lanthanum bismuth oxide LaBiO3 in P21/c, neutral Va_La center, 40 atoms per supercell, pure elements as reference; hybrid DFT (HSE06) (remark: doubtful: it includes the strain energy of another functional's geometry); formation enthalpy: 9.0 eV
Ga2B5N6As in Cm, neutral Va_B center (site 3 of 5), 42 atoms per supercell, pure elements as reference; r2SCAN+D4 (remark: doubtful: it includes the strain energy of another functional's geometry); formation enthalpy: 2.8 eV
potassium titanium tungsten nitride K2TiWN4 in I-4, neutral Va_N center, 40 atoms per supercell, pure elements as reference; TM (remark: doubtful: it includes the strain energy of another functional's geometry); formation enthalpy: 2.8 eV
calcium lanthanum copper silicide Ca2LaCu4Si4 in Immm, neutral Va_Cu center (3-fold site), 33 atoms per supercell, pure elements as reference; DFT-PBEsol; formation enthalpy: 1.2 eV